According to DFT (r2SCAN), ordered K0.5Na0.5VO3 (C2/c) has a density of 2.91 g/cm³, an energy above competing phases of -13 meV/atom and a cohesive energy of 5.37 eV/atom. According to DFT (r2SCAN), CaZnSi (F-43m) has a density of 3.53 g/cm³, an energy above competing phases of 239 meV/atom, a cohesive energy of 3.03 eV/atom and a states at Fermi level of 0.09 per eV per atom. According to DFT (r2SCAN), CsLaO2 (P6_3/mmc) has a density of 5.96 g/cm³, an energy above competing phases of -75 meV/atom and a cohesive energy of 5.37 eV/atom. At the r2SCAN+rVV10 level, MgZr2I4Cl2 (P-3m1) shows a density of 5.16 g/cm³, an energy above competing phases of 24 meV/atom and a cohesive energy of 3.89 eV/atom. In experiments on MgTi2O5 (Cmcm), the density is 3.66 g/cm³. At the DFT (r2SCAN) level, karrooite (magnesium dititanate) shows a density of 3.66 g/cm³, an energy above competing phases of -2 meV/atom and a cohesive energy of 6.44 eV/atom. In the lab, TiS2 (P-3m1) shows a density of 3.27 g/cm³ (C6) and a cohesive energy of 4.94 eV per atom (heats of formation). According to r2SCAN+rVV10, 1T-TiS2 (P-3m1) has a density of 3.22 g/cm³ and a cohesive energy of 5.20 eV/atom. According to DFT-LDA, BaAg2SnGe (I4mm) has a density of 7.80 g/cm³ and a states at Fermi level of 0.35 per eV per atom. According to DFT (r2SCAN), LaIr3Al2 (P6/mmm) has a density of 12.14 g/cm³, an energy above competing phases of 40 meV/atom, a cohesive energy of 6.33 eV/atom and a states at Fermi level of 0.58 per eV per atom. At the DFT (r2SCAN) level, CaLa3Bi3Te (Pm-3m) shows a density of 6.99 g/cm³, an energy above competing phases of 88 meV/atom, a cohesive energy of 4.25 eV/atom and a states at Fermi level of 0.16 per eV per atom. According to r2SCAN+rVV10, RbTl2TaSe4 (I-42m) has a density of 6.47 g/cm³ and a cohesive energy of 3.98 eV/atom. According to DFT (r2SCAN), Cu3BeScTe4 (P-43m) has a density of 5.86 g/cm³, an energy above competing phases of 101 meV/atom and a cohesive energy of 3.62 eV/atom. According to DFT (r2SCAN), A15 Ta3Sn has a density of 14.81 g/cm³. According to DFT (r2SCAN), Th2WTeO10 (P-1) has a density of 7.51 g/cm³, an energy above competing phases of 31 meV/atom and a cohesive energy of 6.32 eV/atom. According to DFT (r2SCAN), AgBiP2S6 (P2_1) has a density of 4.21 g/cm³, an energy above competing phases of 17 meV/atom and a cohesive energy of 3.29 eV/atom. According to r2SCAN+rVV10, KSnBiAs2 (R3m) has a density of 5.81 g/cm³ and a cohesive energy of 2.95 eV/atom. At the DFT (r2SCAN) level, RhZnH (P4/mmm) shows a density of 9.31 g/cm³, an energy above competing phases of 95 meV/atom, a cohesive energy of 3.28 eV/atom and a states at Fermi level of 0.21 per eV per atom. At the r2SCAN+rVV10 level, ScTaCN (P4/nmm) shows a density of 9.41 g/cm³, an energy above competing phases of -6 meV/atom, a cohesive energy of 7.76 eV/atom and a states at Fermi level of 0.15 per eV per atom. At the r2SCAN+rVV10 level, KNaReH9 (P-62m) shows a density of 3.54 g/cm³, an energy above competing phases of 5 meV/atom and a cohesive energy of 2.90 eV/atom. At the DFT (r2SCAN) level, KAg2PS4 (I-42m) shows a density of 3.79 g/cm³. According to DFT (r2SCAN), Cs2Cr2O7 (C2/m) has a density of 3.68 g/cm³, an energy above competing phases of 32 meV/atom and a cohesive energy of 4.58 eV/atom. At the DFT (r2SCAN) level, Cd2ZnTeO6 (R3) shows a density of 6.92 g/cm³, an energy above competing phases of 26 meV/atom and a cohesive energy of 3.64 eV/atom. At the DFT (r2SCAN) level, Na2LiAlF6 (P21/c) shows a density of 3.12 g/cm³, an energy above competing phases of 0 meV/atom and a cohesive energy of 4.70 eV/atom. At the r2SCAN+rVV10 level, Zn2TeI2 (I-4m2) shows a density of 5.15 g/cm³, an energy above competing phases of 6 meV/atom and a cohesive energy of 2.37 eV/atom. According to r2SCAN+rVV10, Cs2Mo3Te3 (P-6m2) has a density of 6.11 g/cm³, an energy above competing phases of 100 meV/atom, a cohesive energy of 3.99 eV/atom and a states at Fermi level of 0.27 per eV per atom. At the DFT (r2SCAN) level, ordered K1.5Na0.5Pb2O3 (R3) shows a density of 6.16 g/cm³, an energy above competing phases of 16 meV/atom and a cohesive energy of 3.68 eV/atom. At the DFT (r2SCAN) level, Mg2Ti4C3O3 (C2/m) shows a density of 4.56 g/cm³, an energy above competing phases of 12 meV/atom, a cohesive energy of 6.44 eV/atom and a states at Fermi level of 0.20 per eV per atom. At the DFT (r2SCAN) level, ZrTa3P4 (P-6m2) shows a density of 9.52 g/cm³, an energy above competing phases of 109 meV/atom, a cohesive energy of 6.44 eV/atom and a states at Fermi level of 0.57 per eV per atom. According to DFT (r2SCAN), Ru2GaAl2 (I4mm) has a density of 7.98 g/cm³, an energy above competing phases of 15 meV/atom, a cohesive energy of 5.17 eV/atom and a states at Fermi level of 0.25 per eV per atom. At the DFT (r2SCAN) level, OsBeGe (P4/nmm) shows a density of 11.97 g/cm³, a cohesive energy of 5.23 eV/atom and a states at Fermi level of 0.04 per eV per atom. According to DFT (r2SCAN), HgIn (P4/mmm) has a density of 10.27 g/cm³, a cohesive energy of 1.41 eV/atom and a states at Fermi level of 0.444 per eV per atom. At the DFT (r2SCAN) level, half-Heusler ZrIrSb shows a density of 10.61 g/cm³, an energy above competing phases of -350 meV/atom and a cohesive energy of 6.21 eV/atom. According to DFT (r2SCAN), Ca7Mg5Te4O24 (P1) has a density of 4.67 g/cm³, an energy above competing phases of 17 meV/atom and a cohesive energy of 5.02 eV/atom.